DFT (LDA) predicts that the (110) facet of Co$_2$Al$_5$ intermetallic (C2/m) (film thickness 10.4 Å) has an avg. NN distance r$_{NN}$ of 2.383 Å, a z$_{max}$ − z$_{min}$ of the slab's atomic positions of 9.307 Å and a shortest nearest-neighbor distance of 2.270 Å.
DFT-PBEsol predicts that a sheet of Mg$_3$Br$_4$Cl$_2$ has an avg. NN distance r$_{NN}$ of 2.573 Å, a thickness t measured between outermost atomic centres of 3.060 Å, an a of 6.487 Å, a lattice parameter b of 11.23 Å, a mean separation ⟨d⟩ between chlorine and its 3 closest neighbors of 2.509 Å and a mean separation ⟨d⟩ between bromine and its 3 closest neighbors of 2.660 Å.
DFT-PBE predicts that the (100) surface of NbO2 (C2/m) (12.4 Å film) has an avg. NN distance r$_{NN}$ of 1.925 Å, a z$_{max}$ − z$_{min}$ of the slab's atomic positions of 11.97 Å and a shortest nearest-neighbor distance of 1.790 Å.
DFT-PBEsol predicts that the (010) surface of InGaAl2Sb4 (Cm) (11.0 Å film) has an avg. NN distance r$_{NN}$ of 2.669 Å, a z$_{max}$ − z$_{min}$ of the slab's atomic positions of 9.619 Å and a shortest nearest-neighbor distance of 2.616 Å.
DFT-PBEsol gives the (11-20) surface of Cd5S3SeTe (R3m) (8.5 Å film) an avg. NN distance r$_{NN}$ of 2.524 Å, a z$_{max}$ − z$_{min}$ of the slab's atomic positions of 7.652 Å and a shortest nearest-neighbor distance of 2.455 Å.
PBE+D3(BJ) predicts that a sheet of Sn5S7Se3 (Cm) (2 layers) has an avg. NN distance r$_{NN}$ of 2.607 Å, a thickness t measured between outermost atomic centres of 9.236 Å and a mean layer spacing of 5.901 Å.
DFT-PBEsol gives a (11$\bar{2}$0)-oriented ordered Rb$_{0.5}$K$_{0.5}$Cl surface (R$\bar{3}$m) (film thickness 11.3 Å) an avg. NN distance r$_{NN}$ of 3.092 Å, a z$_{max}$ − z$_{min}$ of the slab's atomic positions of 8.998 Å and a shortest nearest-neighbor distance of 3.013 Å.
DFT-PBE gives a (10-10) film of AuSn intermetallic (≈12 Å thick, Sn → Pd substitution at the outermost Sn sites) an avg. NN distance r$_{NN}$ of 2.761 Å, a thickness t measured between outermost atomic centres of 7.479 Å and a separation between a replacement atom and the closest atom in the rest of the thin film of 2.715 Å.
DFT-PBEsol gives the (010) facet of iron nickel boride FeNiB$_2$ (Amm2) (film thickness 5.7 Å) an avg. NN distance r$_{NN}$ of 1.905 Å, a z$_{max}$ − z$_{min}$ of the slab's atomic positions of 4.168 Å and a shortest nearest-neighbor distance of 1.751 Å.
DFT-PBEsol gives the (110) surface of MgCdSe2 (I-42d) (6.4 Å film) an avg. NN distance r$_{NN}$ of 2.540 Å, a z$_{max}$ − z$_{min}$ of the slab's atomic positions of 4.649 Å and a shortest nearest-neighbor distance of 2.507 Å.
DFT-PBEsol predicts that the (110) facet of NiMg intermetallic (Pm$\bar{3}$m) (film thickness 8.5 Å) has an avg. NN distance r$_{NN}$ of 2.558 Å, a z$_{max}$ − z$_{min}$ of the slab's atomic positions of 6.992 Å and a shortest nearest-neighbor distance of 2.507 Å.
DFT-PBEsol gives a (0001)-oriented 4H-Au surface (film thickness 4.8 Å) an avg. NN distance r$_{NN}$ of 2.868 Å, a z$_{max}$ − z$_{min}$ of the slab's atomic positions of 2.414 Å and a shortest nearest-neighbor distance of 2.868 Å.
DFT (r2SCAN) predicts that a (100)-oriented NbHfNO$_3$ surface (P2$_1$) (film thickness 9.9 Å) has an avg. NN distance r$_{NN}$ of 1.975 Å, a z$_{max}$ − z$_{min}$ of the slab's atomic positions of 9.226 Å and a shortest nearest-neighbor distance of 1.845 Å.
DFT-PBE predicts that a (110) film of RuFe intermetallic (≈8 Å thick, Ru → Rh substitution at the outermost Ru sites) has an avg. NN distance r$_{NN}$ of 2.542 Å, a thickness t measured between outermost atomic centres of 6.521 Å and a separation between a replacement atom and the closest atom in the rest of the thin film of 2.517 Å.
DFT-PBE predicts that a sheet of ordered Zr$_{0.5}$Ti$_{0.5}$Te$_{1.5}$Se$_{0.5}$ has an avg. NN distance r$_{NN}$ of 2.710 Å, a thickness t measured between outermost atomic centres of 3.664 Å, an a of 3.803 Å, a lattice parameter b of 6.638 Å, a mean separation ⟨d⟩ between selenium and its 3 closest neighbors of 2.600 Å and a mean separation ⟨d⟩ between tellurium and its 3 closest neighbors of 2.864 Å.
DFT-PBEsol predicts that a (100)-oriented MnP-type RhGe surface (film thickness 11.3 Å) has an avg. NN distance r$_{NN}$ of 2.448 Å, a z$_{max}$ − z$_{min}$ of the slab's atomic positions of 10.34 Å and a shortest nearest-neighbor distance of 2.420 Å.